Calculated properties

Task: estimate the r²SCAN result for a solute Ta atom at the coincidence boundary between the (0001) faces of Ru and Ti (substituting on the most open Ru site, one solute atom per 1.01 nm², matched at 16:13 surface cells, rotated by 13.9°, Ti strained by 2.2% and 2.2%) (remark: not checked against measurements; an idealized interface, with no sites tried inside the Ti).
Answer: segregation energy from a substitutional site in bulk Ru (negative if bound) 0.49 eV

Q: What does r²SCAN give for W (space group Im-3m, cubic) (relaxed [100] tensile loading at a fixed hydrostatic pressure of 8 GPa, with the pressurized crystal as the stress and strain reference)?
A: The transverse strain (perpendicular to the load and to [010], at 15% tensile strain) is -4.5 % and the transverse strain (perpendicular to the load and to [010], at 17.5% tensile strain) is -5.4 %.

Q: What does a mean-field microkinetic model on RPBE//rev-vdW-DF2 (worse than guessing on published processes) give for thermal ALD, film: Al3Ti, starting surface: Al3Ti(110), Al-terminated, pulse sequence: TiBr4, Al(C2H5)3 (doses: 10 Pa for 2 s then 100 Pa for 10 s, with 5 s purges) (remark: this model missed its lab check; saturation is unsure, as dense layers rebuild the surface; etching; that may be false, as this functional puts deposition too far uphill)?
A: The net Al growth per cycle (200 °C) is -3.1 atoms/nm² and the net Ti growth per cycle (200 °C) is -1.0 atoms/nm².

Task: estimate the HISS result for a silicon dangling bond (three carbon neighbors) with added fluorine near the interface between SiO2 and the (1-100) face of 4H-SiC (0.4 Å deep in the 4H-SiC, measured from interface 2) (remark: one site in one model; shallow levels aren't counted; a lower structure may be missing).
Answer: stable charge across the gap of 4H-SiC 0.00 e

Task: estimate the PBE0-D3(BJ) on r2SCAN+rVV10 geometries result for the reaction Si-O + HCl → Si-Cl + H-O of one molecule with one Si-O bond in amorphous fluorinated silicon oxide (SiOF) with 7 at.% fluorine (simulation cell Si36F8O68) (one typical bond, r = 1.62 Å, θ(Si–O–Si) = 142°, nearest neighbors of attacked Si: 4 O, of leaving O: 2 Si) (remark: the glass is a bond-switching model).
Answer: calculated gap of the cell at Γ (before the molecule comes) 8.47 eV, calculated gap of the cell at Γ (with the molecule beside it, before it reacts) 7.96 eV and calculated gap of the cell at Γ (in the product) 8.15 eV

Q: What does HSE06 ΔSCF on r2SCAN geometries give for a pair made of C substituting for O and C substituting for O in m-O2Zr (charge +2, on the O site with 3 Zr at 2.05 to 2.16 Å, atom: Zr with 5 O at 2.04 to 2.14 Å and 2 C at 2.36 to 2.38 Å, 2.4 Å from the defect) (remark: such values missed their lab check, which had only other elements)?
A: The core-level Zr 3d binding-energy shift (relative to the perfect crystal) is 0.40 eV.

Task: estimate the rev-vdW-DF2//r2SCAN+rVV10 result for the reaction O-H* + (O)2SiHCl* → (O)3SiH* + HCl (later ligand exchange; following O-H* + SiHCl3 → O-SiHCl2* + HCl and then O-H* + O-SiHCl2* → (O)2SiHCl* + HCl; the grafted Si is bonded to two O of the surface) on amorphous SiO2 with 4.1 OH per nm² (1.45 nm² cell) (remark: not checked against measurements; one patch of a glass that a learned potential made).
Answer: reaction energy (to the separated products, at the best site found) 1.06 eV

Task: estimate the r2SCAN ΔSCF on r2SCAN+rVV10 geometries result for a surface Si atom (bonded to 3 Si, and to O of the adsorbate; 0.5 Å below the adsorbate-free surface's top heavy atom; one of 2 alike) beside intact adsorbed Ti(OMe)4 on bare (100)-oriented silicon surface with asymmetric dimers in a primitive (2×2) pattern (adsorbate coverage of 0.85 per nm²) (remark: its lab check passed, but had no case like this).
Answer: core-level Si 2p3/2 binding energy (from the vacuum level of the adsorbate-free surface, calibrated to one measured line) 105.06 eV, core-level Si 2p3/2 binding-energy shift (relative to the substrate's own line) 0.82 eV, initial-state part of the Si 2p3/2 shift (relative to the substrate's own line) 0.65 eV and final-state (screening) part of the Si 2p3/2 shift (relative to the substrate's own line) 0.17 eV

Q: What does r²SCAN give for Ga on Al's site next to interstitial H in wurtzite AlN (space group P63mc) (charge +1, Cs symmetry, local vibrational mode: the only one, mainly a stretch of N-H) (remark: the structure may be metastable in r2SCAN)?
A: The anharmonic fundamental wavenumber (along this mode alone) is 3468 cm-1, the anharmonic first-overtone wavenumber is 6831 cm-1, the anharmonic fundamental wavenumber (with D in place of H) is 2545 cm-1, the anharmonic H/D wavenumber ratio is 1.363 and the anharmonic change of the wavenumber (from the harmonic one) is -3.2 %.

Q: What does r2SCAN+rVV10//rev-vdW-DF2 give for CNH on Al-terminated Al3Ta(110) (remark: the same calculation in rev-vdW-DF2 missed its lab check)?
A: The formation energy (against CH4(g), NH3(g) and H2(g)) is 2.70 eV.

Task: estimate the r2SCAN+rVV10 result for the reaction Bi (adatom) + Sb (top layer) → Bi (top layer) + Sb (adatom) (an adatom's exchange into the top layer) on clean GaSb(110) (1.58 nm² cell) (remark: not checked against measurements).
Answer: activation barrier 0.92 eV and reverse barrier 0.67 eV

Q: What does ωB97M-V//ωB97X-D3(BJ) give for the gas-phase fragmentation of precursor ion Ru(CO)(NH3)⁺ to product ion Ru(NH3)⁺ and neutral CO (remark: not checked against measurements; unsure, as CCSD(T) disagrees; a ground state's spin is unsure)?
A: The dissociation energy at 0 K is 1.60 eV.

Q: What does r2SCAN+rVV10//rev-vdW-DF2 give for the reaction SiI2* → SiI* + I* on Si-terminated CoSi2(111) (remark: the same calculation in rev-vdW-DF2 missed its lab check)?
A: The activation barrier from the adsorbed reactant is 0.15 eV and the energy of the transition state relative to the gas-phase reactant is -2.76 eV.

Q: What does HSE06 on r2SCAN geometries give for an O atom (bonded to 3 In and 1 Zn at 2.05 to 2.24 Å) in amorphous InGaZnO4 (cooled at 270 K/ps) (defect-free, quenched sample 8) (remark: such values missed their lab check; a learned potential made the glass; the sign means little, as η is near 1)?
A: The quadrupole coupling C_Q of ¹⁷O is -2.62 MHz.

Q: What does B2GP-PLYP-D3(BJ)//ωB97X-D3(BJ) give for the gas-phase dissociation Ga(dmae) → Ga + dmae (dmae: 2-dimethylaminoethoxo) (remark: not checked against measurements)?
A: The bond dissociation energy at 0 K is 4.62 eV.

Q: What does ωB97M-V//ωB97X-D3(BJ) give for the gas-phase dissociation InCl(NH2)2 → In(NH2)2 + Cl (remark: not checked against measurements)?
A: The bond dissociation energy at 0 K is 4.09 eV.

Q: What does r2SCAN+rVV10 give for an S atom (bonded to H and C, and to Cu of the surface) of intact adsorbed PhSH on adsorbate-free Cu (111) facet (adsorbate coverage of 1.14 per nm²)?
A: The bond length S-H is 1.35 Å, the bond length S-C is 1.78 Å, the bond length S-Cu (to the surface) is 2.37 Å and the height above the adsorbate-free surface's top heavy atom is 2.5 Å.

Task: estimate the LAK on r2SCAN geometries result for a Zn atom (bonded to 4 O; 3.46 Å from the defect) at interstitial H (charge -1; as a hydroxyl; nearest metals Zn at 2.4 Å, Ga at 2.4 Å, Zn at 2.6 Å, Ga at 2.9 Å and Zn at 3.2 Å) in amorphous In-Ga-Zn-O (In:Ga:Zn = 1:3:6) (remark: such values missed their lab check; a learned potential made the glass; it may ionize in a larger cell; metals trap two of the electrons, and in HSE06 such forms are almost never as stable as charge +1).
Answer: quadrupole coupling C_Q of ⁶⁷Zn 14.6 MHz

Task: estimate the binary-encounter-Bethe (BEB) theory on Hartree-Fock orbitals with an ωB97M-V threshold result for gaseous Rh(C2H4) (name: (ethylene)rhodium) (remark: not checked against measurements; Hartree-Fock's electronic state may differ from DFT's).
Answer: total electron-impact ionization cross section at 50 eV 11.8 Å², total electron-impact ionization cross section at 70 eV 12.3 Å², total electron-impact ionization cross section at 100 eV 11.9 Å², total electron-impact ionization cross section at 200 eV 9.57 Å², total electron-impact ionization cross section at 500 eV 5.69 Å² and total electron-impact ionization cross section at 1000 eV 3.47 Å²

Q: What does r2SCAN+rVV10 give for the reaction Si-O + H2O → Si-OH + H-O of one molecule with one Si-O bond in vitreous Y2Si2O7 (attack on the Si of one SiO4 unit, at a 1.7 Å bond selected for a low-lying product, leaving O shared by 2 Si and 1 Y at 128° and 139° to that bond) (remark: a learned potential made the glass; other bonds change too; the highest of 3 saddles; the H passes by way of another atom; rough, as the saddle's unstable mode wasn't resolved)?
A: The zero-point correction to the transition-state energy (relative to the free gas and the empty glass) is 0.07 eV.

Task: estimate the DD-r2SCAN result for Sn substituting for Ti in anatase (O2Ti) (ground-state structure at each charge state q) (remark: not checked against measurements).
Answer: relaxation volume (charge +1, Fermi level at the valence band top) 8.3 Å³ and relaxation volume (charge +1, Fermi level at the conduction band bottom) 8.1 Å³

Q: What does r2SCAN ΔSCF on r2SCAN+rVV10 geometries give for a Si atom (bonded to 3 C and Cl) of intact adsorbed SiMe3Cl on adsorbate-free Ir (111) facet (adsorbate coverage of 0.98 per nm²) (remark: not checked against measurements; at best metastable, as a reacted form is lower)?
A: The core-level Si 2p3/2 binding-energy shift (relative to Si bonded to 3 C and Cl in gaseous SiMe3Cl, after adding the adsorbate-free surface's work function) is -0.37 eV, the initial-state part of the Si 2p3/2 shift (relative to Si bonded to 3 C and Cl in gaseous SiMe3Cl, after adding the adsorbate-free surface's work function) is 1.42 eV and the final-state (screening) part of the Si 2p3/2 shift (relative to Si bonded to 3 C and Cl in gaseous SiMe3Cl, after adding the adsorbate-free surface's work function) is -1.79 eV.

Q: What does TASK on r2SCAN geometries give for W-doped β-Ga2O3 (C2/m, 8.33% of Ga sites substituted, 3.2×10²¹ cm⁻³) (neutral dopants periodically arranged on Cs sites with 6-fold oxygen coordination, undoped lattice constants from r2SCAN, SOC omitted) (remark: not checked against measurements)?
A: The calculated mean energy of the lowest majority-spin impurity band in the gap (above the valence band edge) is 3.34 eV, the calculated bottom of the lowest majority-spin impurity band in the gap (above the valence band edge) is 3.18 eV, the calculated top of the lowest majority-spin impurity band in the gap (above the valence band edge) is 3.45 eV, the filling of the lowest majority-spin impurity band in the gap is 100 %, the share on W of the lowest majority-spin impurity band in the gap is 81 % and the share on W's neighbors of the lowest majority-spin impurity band in the gap is 10 %.

Q: What does PBEsol ΔSCF on r2SCAN+rVV10 geometries give for a Cl atom (in ClH2Si; bonded to Si) of the adsorbed product of the step N-H* + SiH2Cl2 → N-SiH2Cl* + HCl on NH2- and NH-covered beta-phase Si3N4(0001) (6.0 and 6.0 per nm², respectively) (adsorbate coverage of 0.67 per nm²) (remark: not checked against measurements; the product may have lower forms)?
A: The core-level Cl 2p3/2 binding-energy shift (relative to Cl bonded to Si in gaseous SiH2Cl2) is -2.44 eV.

Q: What does r2SCAN+rVV10 give for Si(nPr)Cl3 adsorbed on bare Ru(0001) (molecular adsorption, coverage 0.99 nm⁻²) (remark: at best metastable, as a reacted form is lower in r2SCAN+rVV10)?
A: The shortest bond from adsorbate Cl to surface Ru is 2.60 Å, the largest change in Si-Cl bond length on adsorption is 0.031 Å and the largest change in C-H bond length on adsorption is 0.011 Å.

Q: What does GGA-PBEsol give for a Nb vacancy in Al3Nb (space group I4/mmm, tetragonal) (D0₂₂ phase) (remark: the same calculation in r2SCAN missed its lab check on diffusion in compounds; a lower path may exist)?
A: The migration barrier (in the basal plane) is 4.36 eV and the activation energy of diffusion, formation plus migration (in the basal plane, stoichiometric crystal at 300 °C) is 6.10 eV.

Task: estimate the HSE06 on r2SCAN+rVV10 geometries result for a single GeSe sheet adopting the SnS crystal structure (uniaxial strain ε = -2% (armchair), other in-plane axis fixed, optimized from a polar initial guess) (remark: not checked against measurements).
Answer: valence band maximum relative to the vacuum above (at 0.78 of the way from Γ to X) -4.927 eV and conduction band minimum relative to the vacuum above (at 0.80 of the way from Γ to Y) -3.223 eV

Q: What does LAK on r2SCAN geometries give for an O atom (bonded to 2 In and 2 Zn; 3.13 Å from the defect) at an O vacancy holding one H (charge -1; as H on metal; the missing O was bonded to 3 In and 1 Zn; nearest metals Zn at 1.9 Å, In at 2.2 Å, In at 2.6 Å, In at 3.1 Å and Zn at 3.7 Å) in amorphous In-Ga-Zn-O (In:Ga:Zn = 1:1:2) (remark: such values missed their lab check; a learned potential made the glass; metals trap two of the electrons, and in HSE06 such forms are almost never as stable as charge +1; includes a lasting rearrangement of the glass)?
A: The quadrupole coupling C_Q of ¹⁷O is -2.16 MHz.

Q: What does RPBE//rev-vdW-DF2 give for CH3CCHCCH3(ads) on θ-CuAl2(001) (Al-term., 10.9 O/nm² preadsorbed) (cell cross-section 1.46 nm^2) (remark: the same calculation in rev-vdW-DF2 missed its lab check on clean surfaces; the surface itself rearranges; the layer has a lower arrangement that the search missed; may include a further rebuilding of the surface)?
A: The formation energy (against CH4(g) and H2(g)) is 6.57 eV and the change in adsorption energy from the clean surface (positive if weaker) is 0.96 eV.

Task: estimate the r2SCAN+rVV10 result for one CH4 molecule in amorphous SiCN:H dielectric whose H atomic fraction is 39% (represented by Si36N22C28H54) (most favorable site in one cell, center to nearest glass atom 2.81 Å before insertion, shortest contact after insertion 2.33 Å for H–H) (remark: not checked against measurements; the glass is a bond-switching model).
Answer: solution energy (from the free gas, negative if bound) -0.32 eV and zero-point correction to the solution energy 0.03 eV

Q: What does HSE give for CrB-type AlHf (space group Cmcm, orthorhombic) (after r2SCAN structural relaxation, unit cell with a < c < b)?
A: The ballistic conductance per area (across the (111) plane) is 0.723 ×10¹⁵ S/m².

Task: estimate the rev-vdW-DF2 result for SiFI2* ⟶ SiI2* + F* at the Si-terminated (011) facet of RhSi (MnP structure type, lattice constants b < a < c) (remark: a lower path, on which other bonds change too, may exist).
Answer: F-Si distance in the transition state (breaking bond) 2.05 Å, magnitude of the transition state's imaginary frequency (rigid slab) 131 cm-1, net Bader charge on the adsorbate in the transition state -0.33 e and zero-point correction to the forward barrier -0.02 eV